1. MgAu₈Al₂ (space group P1̄, no. 2): r2SCAN+SOC density of states within about 0.4 eV of the Fermi level 0.236 states/eV per atom
2. BeZn3SeTe3 (space group Cm): SCAN+rVV10 calculated widest gap near the Fermi level 1.373 eV, calculated gap between filled and empty levels 1.373 eV
3. LiAgMoO₄(100) (space group I4̄, no. 82), 12.6 Å thick film: HSEsol calculated smallest direct gap 4.435 eV
4. cesium dichlorobromide (space group P6₃/mmc, no. 194): HSE06+BSE binding energy of the lowest direct exciton 3.159 eV
5. Mg4La3 (space group I4/mmm): DFT-PBEsol formation energy -0.04 eV per atom
6. Ta3TiC2Sn2 (space group P3m1), neutral C vacancy (next to 6 Ta), 32-atom cell, from the pure elements: DFT (LDA) (remark: doubtful: it includes the strain energy of another functional's geometry) formation energy 2.27 eV
7. AuInBi (space group P3m1), neutral Bi-on-In antisite (site 3 of 3), 36-atom cell: DFT-HSE06 density of states within about 0.4 eV of the Fermi level 0.349 states/eV per atom
8. ScZrZn₂ (space group Fm3̄m, no. 225), neutral vacant Sc site (Va_Sc), 32-atom simulation cell, with respect to the elemental phases: DFT-HSE06 (remark: doubtful: it includes the strain energy of another functional's geometry) formation energy 2.57 eV
9. dicobalt silicide (space group P6₃/mmc, no. 194): DFT-PBEsol density 7.833 g/cm³, mean distance to the nearest neighbour 2.285 Å, mean distance from Co to its 8 nearest neighbours 2.442 Å [experiment: Co2Si (Pnma): density = 7.46 g/cm³ (X-ray)]
10. monoclinic magnesium tungstate, La at the W position (La_W), 1/8 substitution: DFT-PBEsol (remark: doubtful: two programs disagree under PBEsol) substitution energy 5.33 eV
11. Ta2NbW3Mo6 (space group Immm), (001) surface, 6.7 Å film: DFT-PBEsol density of states within about 0.2 eV of the Fermi level 1.042 states/eV per atom
12. Mg3CdZn2Se6 (space group Cm), neutral Se vacancy (site 6 of 6), 36-atom cell: DFT (LDA) calculated widest gap near the Fermi level 1.473 eV, calculated gap between filled and empty levels 1.473 eV
13. RuPt₁₂Pd₃ (space group P4/mmm, no. 123), Co at the Pt position (Co_Pt) (site 3 of 5), 1/24 substitution: PET-OMat-S (machine-learned potential) substitution energy 0.03 eV
14. Nb₂CSe₂ (space group P3̄m1, no. 164), N at the C position (N_C), dopant: N, 11.1%: OFR2 (remark: doubtful: the cells may differ in a second way, such as a distortion that only some of them made, so their differences needn't come from the stated change) density of states within about 0.4 eV of the Fermi level 0.255 states/eV per atom
15. Sr₂TeBr₂ (space group R3̄m, no. 166): optB88-vdW volume 37.1 Å³ per atom
16. α-zirconium monosilicide(110) (space group Pnma, no. 62), 8.3 Å thick film: DFT-r2SCAN density of states within about 0.2 eV of the Fermi level 0.450 states/eV per atom
17. NbNiSi₂ (space group P4/nmm, no. 129): DFT-PBEsol volume 13.6 Å³ per atom
18. fcc cobalt, substitutional Cd dopant (Cd_Co), 1/27 substitution: DFT (LDA) density of states within about 0.4 eV of the Fermi level 1.214 states/eV per atom, spin polarisation near the Fermi level -56.78 %, net spin moment of the cell 41.26 μB, largest spin moment on one atom 1.646 μB
19. 1T-PtS2 (space group P-3m1), Hf substituting for Pt, 1 in 9: r2SCAN-L (remark: doubtful: it includes the strain energy of another functional's geometry) substitution energy -3.49 eV
20. WMoGe₂, thin film exposing the (112̄0) face, slab thickness of about 10 Å: GAM density of states within about 0.2 eV of the Fermi level 0.561 states/eV per atom
21. ZrAu(101) (space group P4/nmm, no. 129), 12.2 Å thick film: MS-PBEl density of states within about 0.2 eV of the Fermi level 0.724 states/eV per atom
22. MgCdO₂ (space group I4̄2d, no. 122), neutral vacant Mg site (Va_Mg), cell size N_atoms = 32: SCAN net spin moment of the cell 2 μB, largest spin moment on one atom 0.422 μB
23. Sr₂ScAg₄Ge₃ (space group P4̄m2, no. 115): DFT-r2SCAN volume 22.3 Å³ per atom
24. ZrNiCuSi₂(100) (space group I4̄m2, no. 119), 7.4 Å thick film: DFT-PBEsol work function 4.51 eV